Computed values

| crystal | space group | theory | mh* (ab plane) [m0] | hole effective mass along the c axis [m0] |
|---|---|---|---|---|
| rhombohedral InHf3F15 | R-3c, No. 167 | r²SCAN | 19 | 29 |